According to ωB97M-V/SMD//B3LYP-D4, aqueous H2O2 oxidation, with NH3 participating, of the Ge–Si bond in a cluster mimicking SiGe (Ge(SiH3)2(OH)-SiH3) (multi-step oxidation pathway, 3 extra explicit waters, 1 mol L⁻¹ pre-associated etchant) (remark: this method missed its lab check) has an electronic energy change on forming the reactant complex from the isolated reactants of -39.5 kJ/mol, an electronic energy of the first transition state (Si–O bond formation with hydrogen transfer) with respect to the isolated reactants of -15.8 kJ/mol, an E(Int) − E(separated reactants), bond intact of -34.0 kJ/mol, an electronic energy of the second transition state relative to the separated reactants (Ge-O forms, Ge-Si breaks and O-O breaks) of -14.4 kJ/mol and an electronic energy change from the isolated reactants to the product complex of -487.7 kJ/mol.
At the ωB97M-V/SMD//B3LYP-D4 level, the reaction of the F⁻ anion with Hf(OH)3–OHf(OH)3 (model compound for HfO2) that cleaves the Hf–O linkage in water (microsolvated by 4 extra waters, 1 mol/L etchant, metal binds the entering ligand first) (remark: this method missed its lab check; includes the metal's uptake of water; the metal may hold too few waters; forms with a further bridge, which can be much lower, were left out) shows an electronic energy change on forming the reactant complex from the isolated reactants of -196.0 kJ/mol, an electronic energy of the first saddle point (Hf–F bond formation) measured from the separated reactants of -163.9 kJ/mol, an electronic energy of the uncleaved intermediate with a new non-water group attached to the metal, relative to the sum of the isolated reactant energies of -225.3 kJ/mol, a TS2 electronic energy (Hf-O bond breaks, vs. free reactants) of -173.6 kJ/mol and an electronic energy change from the isolated reactants to the product complex of -197.8 kJ/mol.
At the ωB97M-V/SMD//B3LYP-D4 level, the aqueous oxidation of the In-P bond of In(OH)2(H2O)-PH2 (a cluster model of InP) by Br2 (3 further explicit waters, etchant at 1 mol/L, multistep oxidation) (remark: this method missed its lab check; includes the metal's uptake of water; the metal may hold too few waters) shows an electronic energy change on forming the reactant complex from the isolated reactants of -64.7 kJ/mol, an electronic energy of the first intermediate relative to the separated reactants (with the bond whole and no new group other than water on the metal after the oxidant has split) of -241.1 kJ/mol, an electronic energy of the second intermediate relative to the separated reactants (with the bond whole and no new group other than water on the metal after the oxidant has split) of -255.2 kJ/mol, an electronic energy ΔE of the third TS (rupture of the In–P bond) measured from the isolated reactants of -247.7 kJ/mol and an electronic energy change from the isolated reactants to the product complex of -377.6 kJ/mol.
According to ωB97M-V/SMD//B3LYP-D4, the aqueous reaction Si(NH2)3-NH2 + HF2⁻ (Si–N scission, SiN_x cluster model) (with 1 more explicit water and 1 M etchant, adduct-forming associative path) (remark: this method missed its lab check; with so few waters the separated reactants lie too high, so the etchant seems too reactive) has an electronic energy change on forming the reactant complex from the isolated reactants of -27.8 kJ/mol, an electronic energy of the first saddle point (Si–F bond formation) measured from the separated reactants of -11.9 kJ/mol, an E_elec rel. to isolated reactants (INT, adduct) of -81.2 kJ/mol, a TS2 electronic energy (Si-N bond breaks, vs. free reactants) of -51.2 kJ/mol and an electronic energy change from the isolated reactants to the product complex of -108.5 kJ/mol.
At the ωB97M-V/SMD//B3LYP-D4 level, the reaction SiH(SiH3)2-SiH3 + F⁻ (Si-Si cleavage, aqueous, Si cluster model) (with 1 more explicit water and 1 M etchant, adduct-forming associative path) (remark: this method missed its lab check; with so few waters the separated reactants lie too high, so the etchant seems too reactive) shows an electronic energy change on forming the reactant complex from the isolated reactants of -29.7 kJ/mol, an electronic energy of the first intermediate (adduct) relative to the separated reactants of -28.8 kJ/mol, a second-transition-state electronic energy ΔE measured from the isolated reactants (Si–Si bond scission) of 29.8 kJ/mol, an electronic energy of the post-cleavage intermediate Int2 (new ligand on the central atom) relative to the separated-reactant asymptote of 22.4 kJ/mol, an electronic energy of the third transition state relative to the separated reactants, Si-O forms and H transfer of 35.5 kJ/mol and an electronic energy change from the isolated reactants to the product complex of -89.7 kJ/mol.
According to ωB97M-V/SMD//B3LYP-D4, HF-induced Ge-Ge bond breaking in Ge(GeH3)(OH)2-GeH3 (a germanium cluster model) in water (2 more waters included explicitly, 1 mol dm⁻³ etchant, proceeds directly with no adduct) (remark: this method missed its lab check) has an electronic energy change on forming the reactant complex from the isolated reactants of -37.7 kJ/mol, an electronic energy of the first transition state relative to the separated reactants (Ge-F forms, Ge-Ge breaks and 2 H transfers) of 87.4 kJ/mol, an electronic energy of the intermediate (bond cleaved, new group on the center) relative to the separated reactants of 70.7 kJ/mol, a ΔE(TS2, H transfer) relative to separated reactants of 71.3 kJ/mol and an electronic energy change from the isolated reactants to the product complex of -52.5 kJ/mol.
At the ωB97M-V/SMD//B3LYP-D4 level, the aqueous-phase H3PO4 attack that cleaves the Zr–O bond of the Zr-silicate model cluster Zr(OSiH3)2(OH)-OSiH3 (microsolvated by 3 extra waters, 1 mol/L etchant, metal binds the entering ligand first) (remark: this method missed its lab check; includes the metal's uptake of water; the metal may hold too few waters; forms with a further bridge, which can be much lower, were left out) shows an electronic energy change on forming the reactant complex from the isolated reactants of -139.1 kJ/mol, an electronic energy of the first saddle point (Zr–O bond formation) measured from the separated reactants of -107.5 kJ/mol, an electronic energy of INT1 (scissile bond intact, new group other than water bound to the metal) relative to the isolated reactants of -161.8 kJ/mol, a ΔE(TS2, H transfer) relative to separated reactants of -127.8 kJ/mol, an electronic energy of the second intermediate (bond intact, new non-water ligand on the metal) relative to separated reactants of -133.9 kJ/mol and an electronic energy ΔE of the third TS (rupture of the Zr–O bond) measured from the isolated reactants of -109.0 kJ/mol.
According to ωB97M-V/SMD//B3LYP-D4, the aqueous oxidation of the Si-H bond of SiH(NH2)2-H (a cluster model of hydrogen-rich nitride or polysilazane) by peracetic acid (1 M etchant, +3 explicit H2O, multi-step oxidation) (remark: this method missed its lab check) has an electronic energy change on forming the reactant complex from the isolated reactants of -22.3 kJ/mol, an E_elec rel. to isolated reactants (INT, adduct) of -88.4 kJ/mol, a TS2 electronic energy relative to separated reactants (H-O forms, Si-H breaks, O-O breaks) of -25.7 kJ/mol and an electronic energy change from the isolated reactants to the product complex of -579.0 kJ/mol.
At the ωB97M-V/SMD//B3LYP-D4 level, the aqueous cleavage of the Si-O bond of Si(OSiH3)2(OH)-OH (a cluster model of SiO2) by two HF (3 further explicit waters, etchant at 1 mol/L, its parts already together, associative path) (remark: this method missed its lab check) shows an electronic energy change on forming the reactant complex from the isolated reactants of -36.4 kJ/mol, an electronic energy of the first transition state (Si–F bond formation with hydrogen transfer) with respect to the isolated reactants of -18.7 kJ/mol, an electronic energy of the first intermediate (adduct) relative to the separated reactants of -34.5 kJ/mol, a ΔE(TS2, H transfer) relative to separated reactants of -26.6 kJ/mol, an electronic energy ΔE of intermediate 2 (adduct) referenced to the free reactants of -51.4 kJ/mol and an electronic energy ΔE of the third TS (rupture of the Si–O bond) measured from the isolated reactants of -37.4 kJ/mol.
According to ωB97M-V/SMD//B3LYP-D4, the aqueous oxidation of the Si-C bond of Si(OSiH3)2(OH)-CH3 (a cluster model of a low-k organosilicate) by H2O2 with F⁻ (3 further explicit waters, etchant at 1 mol/L, its parts already together, multistep oxidation) (remark: this method missed its lab check) has an electronic energy change on forming the reactant complex from the isolated reactants of -48.2 kJ/mol, an electronic energy of the first transition state (Si–O bond formation with hydrogen transfer) with respect to the isolated reactants of 14.0 kJ/mol, an E_elec rel. to isolated reactants (INT, adduct) of 7.5 kJ/mol and an electronic energy change from the isolated reactants to the product complex of -387.4 kJ/mol.
According to ωB97M-V/SMD//B3LYP-D4, the oxidation of the Si–H bond in the SiGe cluster model SiH2(GeH3)–H by H2SO5 in aqueous solution (one-step oxidation by 1 molar preassociated etchant with 3 added explicit waters) (remark: this method missed its lab check) has an electronic energy change on forming the reactant complex from the isolated reactants of -16.2 kJ/mol and an electronic energy change from the isolated reactants to the product complex of -459.9 kJ/mol.
At the ωB97M-V/SMD//B3LYP-D4 level, the aqueous Si(OSiH3)2(OH)-OH + H2PO4⁻ reaction (Si–O cleavage, SiO2 cluster model) (associative attack at 1 molar etchant, with 3 more water molecules included explicitly) (remark: this method missed its lab check) shows an electronic energy change on forming the reactant complex from the isolated reactants of -51.5 kJ/mol, an electronic energy of the first saddle point (Si–O bond formation) measured from the separated reactants of -41.2 kJ/mol, an electronic energy of the first intermediate (adduct) relative to the separated reactants of -43.3 kJ/mol, a ΔE(TS2, H transfer) relative to separated reactants of -16.1 kJ/mol, an electronic energy ΔE of intermediate 2 (adduct) referenced to the free reactants of -30.1 kJ/mol and an electronic energy ΔE of the third TS (rupture of the Si–O bond) measured from the isolated reactants of -27.1 kJ/mol.
According to ωB97M-V/SMD//B3LYP-D4, Si-F acid hydrolysis of Si(SiH3)3-F with H3O⁺ (halogen-etched Si cluster model, aqueous) (6 more waters included explicitly, 1 mol dm⁻³ etchant, proceeds directly with no adduct) (remark: this method missed its lab check; probably too high, as the hydronium must stay beside the bond) has an electronic energy change on forming the reactant complex from the isolated reactants of -31.1 kJ/mol, an apparent electronic barrier ΔE‡ from the separated reactants, Si-O forms, Si-F breaks and 2 H transfers of 13.4 kJ/mol and an electronic energy change from the isolated reactants to the product complex of -7.8 kJ/mol.
According to ωB97M-V/SMD//B3LYP-D4, the aqueous cleavage of the Si-N bond of Si(OPO(OH)2)(OH)2-NHSiH3 (a cluster model of nitride in phosphoric acid) by HF2⁻ with NH4⁺ (3 further explicit waters, etchant at 1 mol/L, its parts already together, associative path) (remark: this method missed its lab check) has an electronic energy change on forming the reactant complex from the isolated reactants of -72.4 kJ/mol, an electronic energy of the first transition state (Si–F bond formation with hydrogen transfer) with respect to the isolated reactants of -65.2 kJ/mol, an E_elec rel. to isolated reactants (INT, adduct) of -125.4 kJ/mol, a TS2 electronic energy (Si-N bond breaks, vs. free reactants) of -102.1 kJ/mol and an electronic energy change from the isolated reactants to the product complex of -174.7 kJ/mol.
At the ωB97M-V/SMD//B3LYP-D4 level, the aqueous cleavage of the Si-O bond of SiF3-OSiH3 (a cluster model of SiO2) by H3PO4 with H3O⁺ (3 further explicit waters, etchant at 1 mol/L, its parts already together, associative path) (remark: this method missed its lab check) shows an electronic energy change on forming the reactant complex from the isolated reactants of -38.4 kJ/mol, an electronic energy of the first saddle point (Si–O bond formation) measured from the separated reactants of -28.3 kJ/mol, a ΔE(TS2, H transfer) relative to separated reactants of -15.8 kJ/mol, an electronic energy ΔE of intermediate 2 (adduct) referenced to the free reactants of -19.5 kJ/mol and an electronic energy change from the isolated reactants to the product complex of -40.2 kJ/mol.
At the ωB97M-V/SMD//B3LYP-D4 level, aqueous acid attack by H3O⁺ on cluster-modeled low-k organosilicate (Si(OH)3-CH3) with hydrolytic Si-C bond rupture (explicit solvation by 2 extra waters, 1 molar etchant, dissociative channel) (remark: this method missed its lab check; probably too high, as the hydronium must stay beside the bond) shows an electronic energy change on forming the reactant complex from the isolated reactants of -38.3 kJ/mol, an electronic energy of the first transition state relative to the separated reactants (Si-C breaks and H transfer) of 115.8 kJ/mol, an electronic energy of the first intermediate relative to the separated reactants (with the bond broken and nothing in its place) of 86.4 kJ/mol, a ΔE(TS2, H transfer) relative to separated reactants of 96.1 kJ/mol, an electronic energy of the second intermediate relative to the separated reactants (with the bond broken and nothing in its place) of 97.7 kJ/mol and an electronic energy of the third transition state relative to the separated reactants (Si-O forms and 2 H transfers) of 107.2 kJ/mol.